We ran DFT (r2SCAN) on W2PtSe2Te4 (space group P3m1) (on the lattice of Cr2PtSe2Te4) (remark: doubtful) and found that its density of states N(E) averaged over approximately E_F ± 0.2 eV is 0.333 states/eV per atom.

We ran DFT (r2SCAN) on trigonal MoSe2TaTe2 (space group P3m1) and found that its density of states N(E) averaged over approximately E_F ± 0.2 eV is 0.467 states/eV per atom.

We ran r2SCAN+SOC on tetragonal BrHf2PSi2 (space group P4mm) (remark: doubtful) and found that its density of states N(E) averaged over approximately E_F ± 0.2 eV is 0.121 states/eV per atom.

When hexagonal NNb (space group P63/mmc) (on the lattice of ZrN) is calculated with DFT (PBE), the density of states N(E) averaged over approximately E_F ± 0.2 eV is 0.342 states/eV per atom.